{"compound": "triclinic RbBrCl₃", "space_group": "P1", "method": "r2SCAN+rVV10", "energy of formation [eV/atom]": -1.05}